NbScSr2O6 (space group R-3) | PBEsol | ε(0): 62.8
Pb2CaF6 (space group Immm), cell parameters taken from SrPb2F6 | r2SCAN | softest optical mode frequency at q = 0 (negative if unstable): 42.22 cm^-1 | average high-frequency dielectric constant: 2.820 | directionally averaged long-wavelength refractive index: 1.679